Calculated properties

Ir2Co (Immm, no. 71); Meep, on r2SCAN; dense L/S contrast of the mask: 92.9 %; mask's best-focus shift between two pitches: 13.2 nm
Pr2Li2Ge3 (Cmcm, no. 63); Meep, on r2SCAN; dense L/S contrast of the mask: 92.9 %; mask's best-focus shift between two pitches: 12.7 nm
Ag5MgCa12 (Immm, no. 71); Meep, on r2SCAN; dense L/S contrast of the mask: 95.3 %; mask's best-focus shift between two pitches: 16.3 nm
Sn4BiTe3 (I4/mmm, no. 139); Meep, on r2SCAN+rVV10; dense L/S contrast of the mask: 94.7 %; mask's best-focus shift between two pitches: 7.9 nm
BiAgPd3 (P21/m, no. 11); Meep, on r2SCAN; dense L/S contrast of the mask: 95.9 %; mask's best-focus shift between two pitches: 8.3 nm
Sr2ZnIrO6 (I4/m); Meep, on r2SCAN with the gap of HSE06; dense L/S contrast of the mask: 100 %; mask's best-focus shift between two pitches: 13.0 nm
In2MgSr (Cmcm, no. 63); Meep, on r2SCAN+rVV10; dense L/S contrast of the mask: 94.3 %; mask's best-focus shift between two pitches: 19.2 nm
La3NaTe4 (I4/mmm, no. 139); Meep, on r2SCAN; dense L/S contrast of the mask: 94.9 %; mask's best-focus shift between two pitches: 7.3 nm
SnSc3 (P63/mmc, no. 194); Meep, on r2SCAN; dense L/S contrast of the mask: 91.9 %; mask's best-focus shift between two pitches: 11.3 nm
In3CuAs2Se2 (P-4m2, no. 115); Meep, on r2SCAN+rVV10; dense L/S contrast of the mask: 93.8 %; mask's best-focus shift between two pitches: 9.0 nm
M6C-type Fe3W3C; Meep, on r2SCAN; dense L/S contrast of the mask: 93.8 %; mask's best-focus shift between two pitches: 7.1 nm